Calculated properties

- molybdenum (space group Im-3m, #229), cleavage fracture on a (100) plane decorated with Au_Mo substitutional defects, Au coverage 2.52 atoms nm⁻² or 1 per 4 primitive 1×1 cells, no net cell charge, cleavage through a 1.58 Å interlayer gap: r²SCAN (remark: r2SCAN probably overstates the clean faces' magnetism) energy per unit area to pull the two half-crystals rigidly apart by 0.25 Å 0.347 J/m², energy per unit area to pull the two half-crystals rigidly apart by 0.45 Å 0.954 J/m², energy per unit area to pull the two half-crystals rigidly apart by 0.65 Å 1.675 J/m², energy per unit area to pull the two half-crystals rigidly apart by 0.9 Å 2.571 J/m², energy per unit area to pull the two half-crystals rigidly apart by 1.4 Å 4.055 J/m², energy per unit area to pull the two half-crystals rigidly apart by 2.2 Å 5.401 J/m²